DFT results

| compound | space group | theory | states at Fermi level with spin-orbit coupling [per eV per atom] |
|---|---|---|---|
| ScPd₆Sb | P4/mmm | r²SCAN | 0.30 |